Within r²SCAN, orthorhombic K₂Li₂BaNiAs₂S₂ [Pmma, No. 51] is found to have a formation energy of -1.16 eV/atom. hexagonal In₂O [P6₃mc, No. 186] (without spin polarization) was studied in r2SCAN+rVV10, where its formation energy equals -0.77 eV/atom. trigonal V₄C₂H [P-3m1, No. 164] was studied in r²SCAN, where its formation energy equals -0.52 eV/atom. Within r²SCAN, orthorhombic BeCN₂ [Fddd, No. 70] is found to have a formation energy of -0.50 eV/atom. Fe5ZnB2 [I4/mcm] was studied in r²SCAN, where its formation energy equals -0.09 eV/atom. Within r²SCAN, tetragonal NdIr₂Si₂ [I4/mmm, No. 139] is found to have a formation energy of -1.14 eV/atom. orthorhombic MgHfSi₂O₇ [Imma, No. 74] was studied in r²SCAN, where its formation energy equals -3.15 eV/atom. Within r²SCAN, monoclinic CdAs₄ [P2₁/c, No. 14] is found to have a formation energy of -0.08 eV/atom. hexagonal YSe [P6₃/mmc, No. 194] was studied in r²SCAN, where its formation energy equals -2.01 eV/atom. Within r²SCAN, tetragonal SmRh₄B₄ [P4₂/nmc, No. 137] is found to have a formation energy of -0.63 eV/atom. Sr3Pd [Pnma] was studied in r2SCAN+rVV10, where its formation energy equals -0.33 eV/atom. Within r2SCAN+rVV10, spinel Y₂CdSe₄ is found to have a formation energy of -1.77 eV/atom. Within r²SCAN, La2Al4O9 [Pbam] is found to have a formation energy of -3.40 eV/atom. hexagonal NaNbS₂ [P6₃/mmc, No. 194] was studied in r²SCAN, where its formation energy equals -1.43 eV/atom. Within r2SCAN+rVV10, cubic Sr₆Ca₃Sn₇Se₁₆ [Pm-3n, No. 223] is found to have a formation energy of -1.50 eV/atom. Within r²SCAN, monoclinic Zn₃Rh₂TiO₈ [C2/m, No. 12] is found to have a formation energy of -1.75 eV/atom. Cr2P [P21/m] was studied in r²SCAN, where its formation energy equals -0.25 eV/atom. Within r2SCAN+rVV10, hexagonal ordered W₀.₂₅Mo₀.₇₅Te₂ [P6₃/mmc, No. 194] is found to have a formation energy of -0.25 eV/atom. Within r²SCAN, tetragonal WMo₂C₃ [P4/mmm, No. 123] is found to have a formation energy of 0.71 eV/atom. orthorhombic Li₂BeSi₂Te₂Se₄ [Fdd2, No. 43] was studied in r2SCANh, where its formation energy equals -0.76 eV/atom. Cs2K3Li3BaMgNi2As4S4 [P-1] was studied in r2SCANh, where its formation energy equals -1.14 eV/atom. Within GGA-PBEsol, triclinic Bi₄Ge₅BO₁₇F [P1, No. 1] is found to have a formation energy of -1.67 eV/atom. Within r²SCAN, hexagonal K₂MgSi [P6₃/mmc, No. 194] is found to have a formation energy of 0.03 eV/atom. Within r2SCAN+U, YCu2O4 [C2/c] is found to have a formation energy of -1.93 eV/atom. NaSn2(PO4)3 [R-3] was studied in r²SCAN, where its formation energy equals -2.27 eV/atom. orthorhombic Y₆Ni₂Sn [Immm, No. 71] was studied in r²SCAN, where its formation energy equals -0.40 eV/atom. Within r²SCAN, cubic BaPb₆Cu₂S₈ [P4₃32, No. 212] is found to have a formation energy of -0.75 eV/atom. Within r2SCAN+rVV10, Sc2HfC2Bi2 [R-3m] is found to have a formation energy of -0.74 eV/atom. tetragonal ZrSiSb [P4/nmm, No. 129] was studied in r²SCAN, where its formation energy equals -0.63 eV/atom. Measurements on Cr3Si (Pm-3n) find a formation enthalpy of -33.7 kcal/mol, or -0.365 eV/atom (298 K). cubic Cr₃Si [Pm-3n, No. 223] was studied in GGA-PBEsol, where its formation energy equals -0.40 eV/atom. Within LDA, monoclinic OsRh₁₅Ge₈ [Pm, No. 6] is found to have a formation energy of -0.43 eV/atom. Within r2SCAN+rVV10, cubic InBH₄ [F-43m, No. 216] is found to have a formation energy of 0.03 eV/atom.